| compound | system | method | remark | result |
|---|---|---|---|---|
| amorphous 3:2:1 indium-gallium-zinc oxide | O atom (bonded to 2 Ga and 1 Zn; 3.69 Å from the defect) at an O vacancy holding one H (charge -1; as H on metal; the missing O was bonded to 1 In, 1 Ga and 2 Zn; nearest metals Ga at 1.8 Å, Zn at 2.1 Å, In at 2.4 Å, Zn at 2.7 Å and Ga at 3.2 Å) | HSE06 on r2SCAN geometries | such values missed their lab check; a learned potential made the glass; it may ionize in a larger cell; metals trap two of the electrons, and in HSE06 such forms are almost never as stable as charge +1 | ¹⁷O C_Q 5.63 MHz |
| the reaction N2H4* → 2 NH2* on Ru(10-15) precovered with 1.2 dmpd per nm² | 1.69 nm² cell, dmpd: 2,4-dimethylpentadienyl | harmonic transition-state theory on r2SCAN+rVV10//rev-vdW-DF2 | the same calculation in rev-vdW-DF2 missed its lab check on clean surfaces' barriers | log10 of the forward rate constant in s⁻¹ at 200 °C 9.4; log10 of the forward rate constant in s⁻¹ at 300 °C 10.1; log10 of the forward rate constant in s⁻¹ at 400 °C 10.7; log10 k$_{b}$ (s⁻¹ per site, unit coverages) at 300 °C -13.8 |
| gas-phase dissociative electron attachment e⁻ + Pd(OH)(hfac) → Pd(hfac) + OH⁻ | hfac: hexafluoroacetylacetonato | B2GP-PLYP-D3(BJ)//ωB97X-D3(BJ) | not checked against measurements | reaction threshold energy from thermochemistry at 0 K 0.57 eV |
| a single Ag adatom on monolayer WS2 | - | transition-state theory on PBEsol with r2SCAN+rVV10's prefactor | the same calculation in r2SCAN+rVV10 missed its lab check on barriers; only a scale, as the barrier is under 3 kT | site-to-site jump frequency per path along the easiest direction at 25 °C 5.9e+10 s⁻¹; site-to-site jump frequency per path along the easiest direction at 100 °C 1e+11 s⁻¹; site-to-site jump frequency per path along the easiest direction at 250 °C 1.8e+11 s⁻¹; site-to-site jump frequency per path along the easiest direction at 400 °C 2.6e+11 s⁻¹ |